DFT results

Crystal; Symmetry; Case; Method; Result
NbV3O10; P1; -; PBEsol; mean distance from Nb to its nearest neighbour 1.821 Å
WNb; P21/m; -; PBEsol+DMFT; "largest lasting moment of a d shell in the paramagnet 0.077 μB; largest instantaneous moment of a d shell 1.715 μB; mass enhancement of the quasiparticles 1.048"
LuAlCO; P63mc; -; HSE12s; calculated smallest direct gap 3.406 eV
Ga3Al2BAs6; P3m1; +1.6% biaxial strain in the (0001) plane; CAM-B3LYP; "calculated smallest direct gap 3.168 eV; energy relative to the unstrained cell 6.348 meV/atom; mean in-plane stress, positive in tension 2.902 GPa"